First-principles data

1. ordered PtS₁.₅Se₀.₅ in P2/m: rVV10 mean atomic volume 20.0 Å³ per atom
2. TaRhAl2 in P4/mmm, W substituting for Ta, 1 in 8: HSE energy of substitution 1.02 eV
3. Pb5SSe3Te in Cm, (010) surface, 4.3 Å film: r²SCAN ionization potential (IP) 4.87 eV
4. Mo₂CuAl₃ in P6₃/mmc: PBEsol+DMFT calculated band-gap energy 0.00 eV
5. Y₂CuNi₃Ge₄ in P4̄m2, neutral vacancy on the Ge sublattice (site 2 of 3), 30-atom cell: LDA N(E) within ~0.4 eV of E_F 0.530 states/eV per atom
6. Hg2NCl in P63/mmc: HSE unit-cell parameter a 6.607 Å, length of lattice vector c 11.24 Å, density ρ 7.044 g cm⁻³, average distance from each atom to its closest neighbor 2.372 Å, mean bond length at the Cl site for 6-fold coordination 3.350 Å
7. MoRu₂Ni₂ in Fmm2: MACE-MPA-0 (machine-learned potential) Voigt–Reuss–Hill shear modulus 96.23 GPa, Hill Young's modulus E_H 256.1 GPa, elastic stiffness coefficient c11 361.7 GPa, elastic stiffness coefficient c12 175.4 GPa, elastic stiffness coefficient c13 215.6 GPa, elastic stiffness coefficient c33 329.8 GPa
8. ordered GaP₀.₂As₀.₆Sb₀.₂ in Cm, Sn-for-Sb substitution, 1 in 5: GGA-PBEsol energy of substitution 0.67 eV
9. PtSeTe in P21/m, (010) surface, 9.8 Å film: GGA-PBEsol surface energy σ 0.96 J/m²
10. (1 0 0)-oriented LaAu₂ZnAl surface in I4̄m2, 8.4 Å film: GGA-PBEsol N(E) within ~0.2 eV of E_F 0.708 states/eV per atom
11. Sc₅P₄O in I4: SCAN (remark: doubtful: it includes the strain energy of another functional's geometry) formation energy from the elements -1.93 eV per atom
12. K₂B₂S₇ in P1̄, Ba-for-K substitution, 1 in 8: r²SCAN calculated HOMO-LUMO gap 0.927 eV
13. Sr5Au2Ag in Fmmm, In substituting for Au (site 2 of 2), 1 in 8: HSE N(E) within ~0.4 eV of E_F 0.587 states/eV per atom
14. Pd₇Au in Fm3̄m: GGA-PBEsol B_0 199 GPa
15. Cu₂NiAu₃Ag₃In₆ in R3: GGA-PBEsol calculated band-gap energy 0.00 eV
16. (1 1 0)-oriented ZrNi₅Al₄ surface in P4/mmm, 4.1 Å film: r²SCAN average distance from each atom to its closest neighbor 2.446 Å, z_max − z_min of the slab's atomic positions 2.333 Å, minimum nearest-neighbour distance 2.398 Å